{"compound": "an isolated pair of neutral Mn and Ir atoms", "system": "lowest electronic state found, relative to the separate atoms", "method": "scalar-relativistic MP2", "remark": "not checked against measurements; lacks spin-orbit coupling, which matters here; far from CCSD(T), as second order isn't enough", "two-body interaction energy at 1.4 Å separation [eV]": 13.73, "two-body interaction energy at 1.5 Å separation [eV]": 6.871, "two-body interaction energy at 1.6 Å separation [eV]": 2.771}
{"compound": "pair of neutral O and F atoms in vacuum", "system": "state: lowest found, energy reference: free atoms", "method": "scalar-relativistic r2SCAN", "remark": "not checked against measurements; the basis may hold a barely bound electron too tightly", "two-body interaction energy at 0.7 Å separation [eV]": 47.88}
{"compound": "pair of neutral Li and Ta atoms in vacuum", "system": "state: lowest found, energy reference: free atoms", "method": "scalar-relativistic Hartree-Fock", "remark": "not checked against measurements", "two-body interaction energy at 0.125 Å separation [eV]": 9207.2, "two-body interaction energy at 0.15 Å separation [eV]": 6573.3, "two-body interaction energy at 0.2 Å separation [eV]": 3633.4, "two-body interaction energy at 0.25 Å separation [eV]": 2197.6, "two-body interaction energy at 0.3 Å separation [eV]": 1430.4, "two-body interaction energy at 0.35 Å separation [eV]": 978.5}
{"compound": "Hf + Hf system (two neutral atoms in free space)", "system": "state: lowest found, energy reference: free atoms", "method": "scalar-relativistic LDA", "remark": "not checked against measurements; lacks spin-orbit coupling, which matters here", "two-body interaction energy at 1.1 Å separation [eV]": 150.9, "two-body interaction energy at 1.2 Å separation [eV]": 92.25, "two-body interaction energy at 1.3 Å separation [eV]": 56.80, "two-body interaction energy at 1.4 Å separation [eV]": 34.02, "two-body interaction energy at 1.5 Å separation [eV]": 19.53, "two-body interaction energy at 1.6 Å separation [eV]": 10.46}
{"compound": "pair of neutral Na and Lu atoms in vacuum", "system": "state: lowest found, energy reference: free atoms", "method": "scalar-relativistic CCSD(T)", "remark": "not checked against measurements", "two-body interaction energy at 0.6 Å separation [eV]": 616.1, "two-body interaction energy at 0.7 Å separation [eV]": 351.9, "two-body interaction energy at 0.8 Å separation [eV]": 212.9, "two-body interaction energy at 0.9 Å separation [eV]": 136.1, "two-body interaction energy at 1 Å separation [eV]": 90.62, "two-body interaction energy at 1.1 Å separation [eV]": 61.36}
{"compound": "pair of neutral Co and Se atoms in vacuum", "system": "state: lowest found, energy reference: free atoms", "method": "scalar-relativistic LDA", "remark": "not checked against measurements", "two-body interaction energy at 0.6 Å separation [eV]": 807.8, "two-body interaction energy at 0.7 Å separation [eV]": 469.2, "two-body interaction energy at 0.8 Å separation [eV]": 277.1, "two-body interaction energy at 0.9 Å separation [eV]": 162.7, "two-body interaction energy at 1 Å separation [eV]": 95.32, "two-body interaction energy at 1.1 Å separation [eV]": 56.24}
{"compound": "pair of neutral Ni and Cd atoms in vacuum", "system": "state: lowest found, energy reference: free atoms", "method": "scalar-relativistic MP2", "remark": "not checked against measurements; less sure, as one determinant describes the pair poorly; far from CCSD(T), as second order isn't enough", "two-body interaction energy at 1.6 Å separation [eV]": 8.125}
{"compound": "pair of neutral Ar and Mo atoms in vacuum", "system": "state: lowest found, energy reference: free atoms", "method": "scalar-relativistic Hartree-Fock", "remark": "not checked against measurements", "two-body interaction energy at 0.6 Å separation [eV]": 806.1, "two-body interaction energy at 0.7 Å separation [eV]": 498.8, "two-body interaction energy at 0.8 Å separation [eV]": 315.7, "two-body interaction energy at 0.9 Å separation [eV]": 200.3, "two-body interaction energy at 1 Å separation [eV]": 130.3, "two-body interaction energy at 1.1 Å separation [eV]": 87.66}
{"compound": "pair of neutral V and Ir atoms in vacuum", "system": "state: lowest found, energy reference: free atoms", "method": "scalar-relativistic PBE0", "remark": "not checked against measurements", "two-body interaction energy at 0.7 Å separation [eV]": 689.1, "two-body interaction energy at 0.8 Å separation [eV]": 389.2, "two-body interaction energy at 0.9 Å separation [eV]": 225.4}
{"compound": "an isolated pair of neutral Li and W atoms", "system": "lowest electronic state found, relative to the separate atoms", "method": "scalar-relativistic Hartree-Fock", "remark": "not checked against measurements", "two-body interaction energy at 0.125 Å separation [eV]": 9300.2, "two-body interaction energy at 0.15 Å separation [eV]": 6632.2, "two-body interaction energy at 0.2 Å separation [eV]": 3663.5, "two-body interaction energy at 0.25 Å separation [eV]": 2220.1, "two-body interaction energy at 0.3 Å separation [eV]": 1448.8, "two-body interaction energy at 0.35 Å separation [eV]": 992.7}
{"compound": "pair of neutral Fe and Au atoms in vacuum", "system": "state: lowest found, energy reference: free atoms", "method": "scalar-relativistic r2SCAN", "remark": "not checked against measurements", "two-body interaction energy at 1.4 Å separation [eV]": 25.21, "two-body interaction energy at 1.5 Å separation [eV]": 15.43, "two-body interaction energy at 1.6 Å separation [eV]": 8.678, "two-body interaction energy at 1.8 Å separation [eV]": 1.491, "two-body interaction energy at 2 Å separation [eV]": -1.397, "two-body interaction energy at 2.2 Å separation [eV]": -2.381}
{"compound": "pair of neutral Ar and Sr atoms in vacuum", "system": "state: lowest found, energy reference: free atoms", "method": "scalar-relativistic MP2", "remark": "not checked against measurements", "two-body interaction energy at 2.8 Å separation [eV]": 0.465, "two-body interaction energy at 3 Å separation [eV]": 0.306, "two-body interaction energy at 3.25 Å separation [eV]": 0.188, "two-body interaction energy at 3.5 Å separation [eV]": 0.111, "two-body interaction energy at 3.75 Å separation [eV]": 0.060, "two-body interaction energy at 4 Å separation [eV]": 0.026}